When the thermal ALD cycle NiCl2 → purge → SiH3Cl → purge for NiSi on the Ni/Si-terminated (111) surface of NiSi (doses: 10 Pa for 2 s then 100 Pa for 10 s, with 5 s purges) is calculated with a mean-field microkinetic model on r2SCAN+rVV10//rev-vdW-DF2 (worse than guessing on published processes) (remark: this model missed its lab check; growth from the precursor alone may be false; some by-products' volatility is assumed; no growth of NiSi, with solid NiCl2 favoured; that may be false, as this functional puts deposition too far uphill), the net GPC (Ni, 100 °C) is 0.00 atoms/nm² and the net GPC (Si, 100 °C) is 0.00 atoms/nm².